Formula	Symmetry	Case	Functional	Remark	Result
TiV3	Cmcm	(010) surface, 8.6 Å film	hybrid DFT (HSE06)	doubtful: it includes the strain energy of another functional's geometry	γ_surf 2.25 J m⁻²
CaMn2Bi2	P21/m	-	DFT (r2SCAN)	not the ground state	atomic volume 26.1 Å3/atom